Computed values

Compound & Space group & System & Method & Remark & Result \\
\hline
BiFeB2O6 & R-3 & - & PET-OMat-S (machine-learned potential) & not the ground state; without LO-TO splitting & ω$_{max}$(Γ) 1190 1/cm \\
AlB2-type ScB$_2$ & - & - & HSE12s & without LO-TO splitting & ω$_{max}$(Γ) 836 1/cm \\
Sc$_2$MnAuC & P4/mmm & - & MACE-MPA-0 (machine-learned potential) & not the ground state & average volume per atom 15.5 Å³ per atom \\
Bi$_2$S$_3$ & P2$_1$/m & - & r2SCAN & - & d$_{avg}$ (S site to first-shell neighbours) 2.856 angstrom \\
V3Cr & P4/mmm & on the lattice of Ta3Cr & WC & doubtful & DOS near E$_F$ (about ±0.2 eV) 1.835 states/eV per atom; mean Fermi velocity ⟨v$_F$⟩ 2.731 10⁵ m/s; maximum local spin moment 1.276 Bohr magnetons \\
HgZn$_3$OTe$_3$ & R3m & - & Hartree-Fock & - & calculated electronic band gap 4.99 eV \\
AgAlS$_2$ & R$\bar{3}$m & - & PBEsol & without LO-TO splitting & ω$_{max}$(Γ) 466 1/cm \\
Cd$_8$S$_6$TeSe & Pm & - & r²SCAN0+SOC & - & calculated E$_g$ (direct) 2.743 eV \\
Sr$_5$Ga & P4/mmm & - & MACE-MPA-0 (machine-learned potential) & - & elastic stiffness coefficient c$_{44}$ 12.16 GPa; Poisson's ratio ν$_H$ in the Hill approximation 0.265; longitudinal wave velocity of the polycrystalline aggregate 3.236 km s⁻¹; shear sound speed (polycrystalline) 1.829 km s⁻¹; elastic Debye temperature θ$_D$ 170.1 K \\
ZrTi$_4$NbN$_6$ & P3m1 & - & PBEsol & - & DOS near E$_F$ (about ±0.4 eV) 0.412 states/eV per atom; G$_H$ 178.5 GPa; isotropic Young's modulus in the Voigt–Reuss–Hill (VRH) scheme 446.2 GPa; elastic stiffness coefficient c$_{11}$ 511.6 GPa; elastic stiffness coefficient c$_{12}$ 162.4 GPa; elastic stiffness coefficient c$_{13}$ 209.1 GPa \\
Ca$_2$P & Pnnm & keeping the Sr$_2$P lattice & HSE12s & - & DOS near E$_F$ (about ±0.2 eV) 0.745 states/eV per atom \\
Sn$_3$Si$_6$C & Imm2 & - & PBEsol & - & shear sound speed (polycrystalline) 3.152 km s⁻¹; elastic Debye temperature θ$_D$ 375.9 K \\